First-principles data

1. CsReRuP2 in I-4m2: PBE volumetric mass density 6.73 g cm⁻³, energy relative to competing phases 104 meV/atom, cohesive energy 4.84 eV atom⁻¹, density of states at the Fermi level 0.94 per eV per atom